Within RPA@PBEsol, cubic HfV3N4 (space group Pm-3m, no. 221) (remark: doubtful: it includes the strain energy of another functional's geometry) is found to have a formation energy of -1.14 eV per atom.
cubic MgPdAuZn (space group F-43m, no. 216) was studied in PET-OMat-S (machine-learned potential), where its formation energy equals -0.54 eV per atom.
orthorhombic Y3Sn3Ge (space group Cmcm, no. 63) was studied in PET-MAD-S 1.6 (machine-learned potential), where its formation energy equals -0.75 eV per atom.
Within SevenNet-0 (machine-learned potential), tetragonal Ba2YO3F (space group P4/nmm, no. 129) is found to have a formation energy of -3.20 eV per atom.
tetragonal zinc bromide (ZnBr2) (space group I-42d, no. 122) was studied in SOGGA (remark: doubtful: it includes the strain energy of another functional's geometry), where its formation energy equals -0.97 eV per atom. Experimentally, ZnBr2 (I41/acd) has a formation enthalpy of -328 kJ/mol (298 K).
rhombohedral MgSc2Se (space group R-3m, no. 166) was studied in r2SCAN+D3(BJ)-ATM, where its formation energy equals -0.87 eV per atom.
tetragonal CaPtSiGe2 (space group I4mm, no. 107) was studied in HSE06 (remark: doubtful: it includes the strain energy of another functional's geometry), where its formation energy equals -0.62 eV per atom.
orthorhombic ScPd4ZnIn2 (space group Immm, no. 71) was studied in PBEsol, where its formation energy equals -0.68 eV per atom.